W3La4N10 (No. 139)
functional: DFT-r2SCAN
ε_2^inter(0.5 eV): 7.3
ε_2^inter(0.75 eV): 9.8
ε_2^inter(1 eV): 9.2
ε_2^inter(1.25 eV): 11
ε_2^inter(1.5 eV): 11
ε_2^inter(2 eV): 7.9

TiTlLi3S4 (No. 215)
functional: DFT-HSE06
computed E_g: 3.6 eV

NiAg4F6 (No. 128)
functional: r2SCAN+U
hole effective mass in the ab plane: 4.4 m₀
m_h* along c: 15 m₀

MoFr2Cl6 (No. 225)
functional: r2SCAN+U+rVV10
energy above the convex hull: 0.0 meV per atom
D_calc: 4.52 g/cm3
formation energy with SOC: -1.724 eV atom⁻¹